Calculations on Ni₂O₈PSb (space group Imm2) with SevenNet-0 (machine-learned potential) yield a wavenumber of the lowest-lying optical phonon at the Brillouin zone centre (negative if imaginary) of -235.4 cm-1. Calculations on NbO (space group Pm-3m) with LDA (VWN) yield a D(E) averaged from about 0.2 eV below to about 0.2 eV above E_F of 0.388 states/eV per atom. Calculations on Ge₇Si (space group P4̄m2) with DFT (PBEsol) yield a cell volume per atom of 22.6 Å3/atom. With PET-OMat-S (machine-learned potential), we obtain for BiCa₂CoO₆ (space group C2/m) a wavenumber of the lowest-lying optical phonon at the Brillouin zone centre (negative if imaginary) of -53.16 cm-1. With DFT (PBEsol), we obtain for SiSn (space group P3̄m1) (-2% [112̄0] uniaxial strain) an E_strain of 3.584 meV atom⁻¹ and an applied uniaxial stress (σ > 0 for tension) of -2.146 GPa. Calculations on GeNa₂Te₄Zn (space group I4̄) with PET-OMat-S (machine-learned potential) yield a Voigt–Reuss–Hill shear modulus of 6.99 GPa, a Hill-averaged Young's modulus of 18.79 GPa, a single-crystal elastic constant C11 of 43.12 GPa, a single-crystal elastic constant C12 of 15.06 GPa, a single-crystal elastic constant C13 of 17.88 GPa and a single-crystal elastic constant C33 of 17.40 GPa. Calculations on spinel zinc gallium oxide (space group Fd3̄m) (biaxial ε_∥ = +1%, (001) plane) with optB88-vdW yield a calculated E_g (direct) of 2.775 eV. With PET-OMat-S (machine-learned potential), we obtain for Hf2MnAu9 (space group P4/mmm) a Voigt–Reuss–Hill shear modulus of 14.37 GPa, a Hill-averaged Young's modulus of 41.57 GPa, a single-crystal elastic constant C11 of 148.5 GPa, a single-crystal elastic constant C12 of 121.1 GPa, a single-crystal elastic constant C13 of 120.4 GPa and a single-crystal elastic constant C33 of 153.6 GPa. With r2SCAN+D3(BJ), we obtain for Hf2ZrSe4Te2 (space group P-3m1) a lattice constant a of 3.830 Å, a unit cell dimension c of 19.20 Å, a ρ of 6.942 g/cm³ and an average nearest-neighbor distance ⟨d_NN⟩ of 2.719 Å. With rev-vdW-DF2, we obtain for PtSe₃Sn (space group C2/m) a formation energy of -0.27 eV per atom. With r2SCAN meta-GGA, we obtain for Be₂P₃SbSn₂ (space group C2) a cell volume per atom of 21.7 Å3/atom. Calculations on Co₂HfRu₂Sc₂Ti (space group P4mm) with DFT-LDA yield a D(E) averaged from about 0.2 eV below to about 0.2 eV above E_F of 0.414 states/eV per atom and a maximum local spin moment of 0.000 μ_B.